Simulation summary

Formula, Space group, Method, Result, lab value
rhombohedral LaBi₃Te₆, No. 160, r2SCAN meta-GGA, ρ_calc 6.80 g/cm³; formation energy with respect to competing phases 43 meV atom⁻¹; atomisation energy per atom 3.07 eV atom⁻¹, -
cubic Sc₃Zn₃N, No. 227, r2SCAN meta-GGA, ρ_calc 5.31 g/cm³; formation energy with respect to competing phases -3 meV atom⁻¹; atomisation energy per atom 3.96 eV atom⁻¹; density of states at the Fermi level 0.41 per eV per atom, -
tetragonal GdCrO₄ (gadolinium chromate(V)), No. 141, r2SCAN meta-GGA, ρ_calc 5.57 g/cm³; formation energy with respect to competing phases -14 meV atom⁻¹; atomisation energy per atom 5.94 eV atom⁻¹; density of states at the Fermi level 0.22 per eV per atom, -
orthorhombic Pm₃Si₅, No. 43, r2SCAN meta-GGA, ρ_calc 5.49 g/cm³; formation energy with respect to competing phases 3 meV atom⁻¹; density of states at the Fermi level 0.49 per eV per atom, -
tetragonal Bi₂PdO₄, No. 130, r2SCAN meta-GGA, ρ_calc 8.77 g/cm³; formation energy with respect to competing phases -15 meV atom⁻¹; atomisation energy per atom 3.96 eV atom⁻¹, "density = 8.9 g/cm³ (tetragonal, Bi2CuO4 type, X-ray density, X-ray diffraction)"
K3ScV2O8, P-3m1, r2SCAN meta-GGA, ρ_calc 3.06 g/cm³; formation energy with respect to competing phases -32 meV atom⁻¹; atomisation energy per atom 5.55 eV atom⁻¹, -
tetragonal MgHgSi₂As₄, No. 82, r2SCAN meta-GGA, ρ_calc 5.09 g/cm³; formation energy with respect to competing phases 17 meV atom⁻¹; atomisation energy per atom 3.11 eV atom⁻¹, -
tetragonal ZnGa₂S₄ (zinc thiogallate), No. 111, r2SCAN meta-GGA, ρ_calc 3.81 g/cm³; formation energy with respect to competing phases 9 meV atom⁻¹; atomisation energy per atom 3.59 eV atom⁻¹, ZnGa2S4 (defect chalcopyrite (uncertain)): density = 3.8 g/cm³
VCrIr2, P4/mmm, r2SCAN meta-GGA, ρ_calc 14.86 g/cm³; formation energy with respect to competing phases 18 meV atom⁻¹; atomisation energy per atom 6.01 eV atom⁻¹; density of states at the Fermi level 0.62 per eV per atom, -
orthorhombic WCd₁₁As₂₄, No. 21, r2SCAN+rVV10, ρ_calc 6.05 g/cm³; formation energy with respect to competing phases 105 meV atom⁻¹; atomisation energy per atom 2.70 eV atom⁻¹; density of states at the Fermi level 0.08 per eV per atom, -
monoclinic CuGeSiP₃, No. 8, r2SCAN+rVV10, ρ_calc 3.88 g/cm³; formation energy with respect to competing phases 6 meV atom⁻¹; atomisation energy per atom 4.14 eV atom⁻¹; density of states at the Fermi level 0.04 per eV per atom, -
tetragonal La₄Pb₂Bi, No. 122, r2SCAN+rVV10, ρ_calc 8.18 g/cm³; formation energy with respect to competing phases 6 meV atom⁻¹; atomisation energy per atom 4.60 eV atom⁻¹; density of states at the Fermi level 0.73 per eV per atom, -
PbPdO2, Imma, r2SCAN meta-GGA, ρ_calc 9.43 g/cm³; formation energy with respect to competing phases -3 meV atom⁻¹; atomisation energy per atom 4.08 eV atom⁻¹; density of states at the Fermi level 0.01 per eV per atom, -
grumiplucite (Bi2HgS4), C2/m, r2SCAN+rVV10, ρ_calc 6.99 g/cm³; formation energy with respect to competing phases -12 meV atom⁻¹; atomisation energy per atom 2.97 eV atom⁻¹, "density = 7.02 g/cm³ (grumiplucite, calculated from X-ray cell)"
stibnite antimony(III) sulfide, -, r2SCAN+rVV10, ρ_calc 4.56 g/cm³; formation energy with respect to competing phases -68 meV atom⁻¹; atomisation energy per atom 3.28 eV atom⁻¹, "density = 4.64 g/cm³ (288 to 298 K), cohesive energy = 3.12 eV per atom (heats of formation)"
cubic Ba₂MgOsO₆, No. 225, r2SCAN meta-GGA, ρ_calc 7.38 g/cm³; formation energy with respect to competing phases -47 meV atom⁻¹; atomisation energy per atom 5.56 eV atom⁻¹; density of states at the Fermi level 0.47 per eV per atom, -
tetragonal Hf₃Mo₂N₃, No. 139, r2SCAN meta-GGA, ρ_calc 12.50 g/cm³; formation energy with respect to competing phases -38 meV atom⁻¹; atomisation energy per atom 7.07 eV atom⁻¹; density of states at the Fermi level 0.19 per eV per atom, -
orthorhombic MgCd₂Se₃, No. 44, r2SCAN meta-GGA, ρ_calc 4.81 g/cm³; formation energy with respect to competing phases 3 meV atom⁻¹; atomisation energy per atom 2.90 eV atom⁻¹, -
monoclinic Sc₅Ge₂, No. 15, r2SCAN+rVV10, ρ_calc 4.07 g/cm³; formation energy with respect to competing phases 62 meV atom⁻¹; atomisation energy per atom 4.82 eV atom⁻¹; density of states at the Fermi level 0.59 per eV per atom, -
tetragonal NiPtAl₂, No. 123, r2SCAN meta-GGA, ρ_calc 9.77 g/cm³; formation energy with respect to competing phases 64 meV atom⁻¹; atomisation energy per atom 5.21 eV atom⁻¹; density of states at the Fermi level 0.36 per eV per atom, -
rhombohedral NiMo₁₇N₃₆, No. 160, r2SCANh, ρ_calc 7.23 g/cm³; formation energy with respect to competing phases 119 meV atom⁻¹, -
rhombohedral MgTiN₂, No. 166, DFT (PBEsol), ρ_calc 4.30 g/cm³; formation energy with respect to competing phases -90 meV atom⁻¹, -
monoclinic Mg₂ZnSe₂S, No. 4, r2SCAN+rVV10, ρ_calc 3.56 g/cm³; formation energy with respect to competing phases 40 meV atom⁻¹; atomisation energy per atom 3.59 eV atom⁻¹, -
tetragonal LaAl₁₁, No. 141, r2SCAN meta-GGA, ρ_calc 3.33 g/cm³; formation energy with respect to competing phases 36 meV atom⁻¹; atomisation energy per atom 3.75 eV atom⁻¹; density of states at the Fermi level 0.46 per eV per atom, -